Computed values

| crystal | space group | case | theory | density of states within about 0.2 eV of the Fermi level [states/eV per atom] |
|---|---|---|---|---|
| LuVS$_{6}$ | Pm, monoclinic | two-dimensional crystal, 2 monolayers | PBE+D3(BJ) | 0.287 |